Simulation summary

fluorinated (001)-oriented m-HfO2 slab with 7.6 bridge-bonded F atoms per nm², surface Hf atom (bonded to 5 O and 2 F, and to O of the adsorbate; 1.3 Å below the adsorbate-free surface's top heavy atom) beside intact adsorbed H2O2, coverage 0.95 per nm²; HSE06 ΔSCF on r2SCAN+rVV10 geometries (remark: its lab check passed, but had no case like this; one of several forms of this termination; the surface is metastable, as it has a lower form; its calibration, in a metal, may not carry over; less sure for a transition metal in a compound); binding energy Eb of the hafnium 4f7/2 level with respect to the vacuum level of the surface without adsorbates (calibrated to one measured line): 23.14 eV